We ran hybrid DFT (HSE06) on As substituting for N (As_N) in β-Si3N4 (q = -1, S = 1/2, 3-fold coordinated N site with a mean Si–N distance of 1.74 Å, approximate C1 symmetry) (remark: this charge is never the stable one) and found that its total net spin on arsenic atoms is 0.01 electrons, its total net spin on nitrogen atoms is 0.36 electrons and its total net spin on silicon atoms is 0.63 electrons. When O on As's site next to a vacancy of Ga in zinc-blende GaAs in F-43m (charge -1, spin 1/2, about Cs symmetry) is calculated with PBEsol on HSE06 geometries, the total net spin on arsenic atoms is 0.81 electrons, the total net spin on gallium atoms is 0.19 electrons and the total net spin on oxygen atoms is 0.00 electrons. We ran PBEsol on HSE06 geometries on As on Si's site next to Mg on Si's site in α-quartz SiO2 in P3221 (charge 0, spin 1/2, about C1 symmetry) (remark: HSE06, which gave the structure, may spread the hole too far) and found that its total net spin on arsenic atoms is 0.00 electrons, its total net spin on magnesium atoms is -0.01 electrons, its total net spin on oxygen atoms is 1.00 electrons and its total net spin on silicon atoms is 0.01 electrons. We ran r2SCAN on HSE06 geometries on As on Zr's site in monoclinic ZrO2 in P21/c (charge -2, spin 1/2, about C1 symmetry) (remark: this charge is never the stable one) and found that its total net spin on arsenic atoms is 0.58 electrons, its total net spin on oxygen atoms is 0.32 electrons and its total net spin on zirconium atoms is 0.10 electrons. We ran PBEsol on HSE06 geometries on As on Si's site next to interstitial O in 4H-SiC in P63mc (4H polytype, charge 0, spin 1/2, on the quasi-cubic site of Si, about C1 symmetry) (remark: this charge is never the stable one; probably depends on the cell's size) and found that its total net spin on arsenic atoms is 0.01 electrons, its total net spin on carbon atoms is 0.32 electrons, its total net spin on oxygen atoms is 0.01 electrons and its total net spin on silicon atoms is 0.66 electrons. We ran PBEsol on HSE06 geometries on As substituting for O (As_O) in beta-Ga2O3 in C2/m (q = +2, S = 1/2, 3-fold coordinated O site with a mean Ga–O distance of 1.91 Å, approximate C1 symmetry) (remark: this charge is never the stable one) and found that its total net spin on arsenic atoms is 0.50 electrons, its total net spin on gallium atoms is 0.12 electrons and its total net spin on oxygen atoms is 0.39 electrons. When As substituting for Hf (As_Hf) in monoclinic HfO2 in P21/c (q = 0, S = 1/2, approximately C1 symmetry) is calculated with hybrid DFT (HSE06) (remark: this charge is never the stable one), the total net spin on arsenic atoms is 0.34 electrons, the total net spin on hafnium atoms is 0.02 electrons and the total net spin on oxygen atoms is 0.64 electrons.